hexagonal NbYN2 [P63/mmc], (11-20) facet, 7.9 Å thick film
functional: r2SCAN meta-GGA
work function: 3.1 eV

MgLaSn [I4/mmm], (001) surface, 8.2 Å film
functional: r²SCAN+SOC
work function: 2.7 eV

NiNb5, slab model of the (010) surface, slab thickness ca. 13 Å, Miller indices {110} in the underlying cubic lattice, Ta substitution at the outermost Nb positions
functional: MGGAC
work function: 4.8 eV

GaCuY2, slab model of the (110) surface, ~7 Å thick, outermost Ga replaced by In
functional: HSE06 hybrid DFT
work function: 3.9 eV

orthorhombic In6Mg2Sr [Immm], (100) facet, 4.4 Å thick film
functional: r2SCAN meta-GGA
work function: 3.5 eV

tetragonal NiNbSi [P4/nmm], (100) facet, 5.3 Å thick film
functional: GGA-PBEsol
work function: 4.4 eV

hexagonal Zn4Sc3Si2 [P-62m], (10-10) facet, 22.2 Å thick film
functional: DFT-LDA
work function: 3.2 eV

rhombohedral W6Ti [R-3], (11-20) facet, 5.9 Å thick film
functional: GGA-PBEsol
work function: 4.6 eV

tetragonal Al2AgTi [I-4m2], (100) facet, 3.9 Å thick film
functional: HSE06 hybrid DFT
work function: 3.8 eV

monoclinic FeAs4 [C2/m], (110) facet, 10.5 Å thick film
functional: DFT-LDA
work function: 5.0 eV

SrAu6Si [R-3m], (11-20) surface, 10.1 Å film
functional: r2SCAN meta-GGA
work function: 4.7 eV

cubic GaFeRuHf [F-43m], (110) facet, 4.3 Å thick film
functional: SOGGA
work function: 4.0 eV

tetragonal Ag4Pd5Mg [P4/mmm], (110) facet, 6.7 Å thick film
functional: HSE06 hybrid DFT
remark: doubtful: the cells may differ in a second way, such as a distortion that only some of them made, so their differences needn't come from the stated change
work function: 4.6 eV

tetragonal MoZrHf [I4mm], (100) facet, 6.7 Å thick film
functional: SG4
remark: doubtful: the cells may differ in a second way, such as a distortion that only some of them made, so their differences needn't come from the stated change
work function: 3.4 eV

Au2Cu [I4/mmm], (001) surface, 16.5 Å film
functional: AM05
work function: 4.9 eV

monoclinic Hf2Te [C2/m], (100) facet, 15.1 Å thick film
functional: GGA-PBEsol
work function: 4.0 eV

tetragonal Al2ZnNi3 [P4/mmm], (110) facet, 6.1 Å thick film
functional: r²SCAN+rVV10
work function: 4.9 eV

SrCa4Mg, (110) film, about 8 Å thick (on the ordered crystal's own axes), with La for the outermost Ca
functional: DFT-LDA
work function: 3.1 eV

trigonal SnIn6Au2 [P-3m1], (10-10) facet, 16.1 Å thick film
functional: HSE06 hybrid DFT
work function: 4.1 eV

Fe4Al3, (001) film, about 10 Å thick ({100} on the underlying cubic axes)
functional: GGA-PBEsol
work function: 3.7 eV

hexagonal PtHf6P2 [P-62m], (10-10) facet, 6.3 Å thick film
functional: MS-B86bl
work function: 3.8 eV

tetragonal GaInYLa [P4mm], (110) facet, 10.4 Å thick film
functional: r2SCAN meta-GGA
work function: 3.2 eV

tetragonal ZnPdLa4 [P4/mcc], (101) facet, 4.7 Å thick film
functional: HSE06 hybrid DFT
work function: 2.8 eV

orthorhombic Co2Mo [Cmcm], (001) facet, 10.2 Å thick film
functional: HSE06 hybrid DFT
remark: doubtful
work function: 4.7 eV

orthorhombic Mn4YSi2 [Cmmm], (100) facet, 9.6 Å thick film
functional: r²SCAN-L
work function: 4.4 eV

orthorhombic PdRu6Nb5 [Immm], (001) facet, 12.7 Å thick film
functional: r2SCAN meta-GGA
work function: 4.6 eV

orthorhombic CoFe2 [Fmmm], (001) facet, 5.9 Å thick film
functional: GGA-PBEsol
work function: 4.9 eV

monoclinic Mo3WTa [Cm], (010) facet, 8.9 Å thick film
functional: GGA-PBEsol
work function: 4.7 eV

rhombohedral nickel (Ni) [R-3m], (0001) facet, 12.0 Å thick film
functional: r2SCAN meta-GGA
work function: 4.9 eV
experiment: Ni (Fm-3m): work function = 5.04 eV

Ca4AuZn [P4/mmm], (110) surface, 10.3 Å film
functional: mTASK
work function: 2.3 eV

monoclinic Hf5YN6 [C2/m], (010) facet, 14.5 Å thick film
functional: HSEsol
work function: 3.5 eV

monoclinic WTaS3Se [Cm], two-dimensional structure, 1L nanosheet
functional: r²SCAN+SOC
remark: doubtful
work function: 5.9 eV